DFT results

compound  space group  method  result
Ge2Nb4GaSiSb4  I-42m  revTPSS  mean density of states in a window of roughly ±0.4 eV centred on EF 0.270 states/eV per atom
tetragonal ScPt₈  I4/mmm  r²SCAN+SOC  mean atomic volume 15.5 Å³ per atom